DFT results

Crystal, Space group, Theory, Permittivity at 633 nm (ε1), Permittivity at 633 nm (ε2)
full-Heusler Fe2TiSn, -, r2SCAN, 6.0, 15
MgZr5Ru4, "P4/mmm, no. 123", r2SCAN, 0.88, 24
Mg8Ag2Al, "Imm2, no. 44", r2SCAN, -29, 21
Mn3Al, "Pmmm, no. 47", r2SCAN, -1.5, 23
Y4Ni4In, "C2/m, no. 12", r2SCAN, -5.7, 20
Ta2Al3, "Fdd2, no. 43", r2SCAN, 5.8, 18
TaVMo2, "Pmma, no. 51", r2SCAN, -0.80, 23
CaNi2As2, P4/nmm, r2SCAN, -5.2, 9.0
Au2Sn, "I4/mmm, no. 139", r2SCAN, -14, 22
Sc3PtIn3Ge2, "P-62m, no. 189", r2SCAN, 12, 23
LaScNi2P2, "P-3m1, no. 164", r2SCAN, 3.6, 13
Sr2SnSb2, "P4/mbm, no. 127", r²SCAN+rVV10, -0.39, 15
IrAu4Zn5, "P4/mmm, no. 123", r2SCAN, -15, 11
Ca2AuGe, "P4/mmm, no. 123", r2SCAN, -11, 9.2
MnPtAl, "P6_3/mmc, no. 194", r2SCAN, -4.4, 17
Mg4NiIrIn2, "P-6m2, no. 187", r2SCAN, -6.4, 17